| Compound | Space group | Method | Volume [Å³/atom] |
|---|---|---|---|
| MgO6SnZr2 | #7 | r2SCAN+rVV10 | 13 |
| Ac2Mo2O7 | #88 | r2SCAN+U | 14 |
| GaMn2Pd2Zn | #123 | r2SCAN | 14 |
| F8SeTi | #14 | r2SCAN+rVV10 | 14 |
| O5WZn2 | #2 | r2SCAN | 13 |
| Ni7Fe22O40 | P-1 | r2SCAN+U | 11 |
| MgRu5 | #187 | r2SCAN | 14 |
| AlKO12Ru2Sr3Ti | #227 | r2SCAN | 12 |
| CO4Ta | #14 | r2SCAN+rVV10 | 13 |
| CuNiSi2 | #137 | r2SCAN | 13 |
| BaO6TiY2 | #62 | r2SCAN+rVV10 | 15 |
| BeCd3Cr8S16 | #186 | r2SCAN | 19 |
| Ba3O15ReTa4 | #127 | HSE06 | 14 |
| Co4Zn5 | #139 | r2SCAN | 12 |
| CrITe | #156 | r2SCAN+rVV10 | 30 |
| O5Pd3Sn | #15 | r2SCAN+rVV10 | 12 |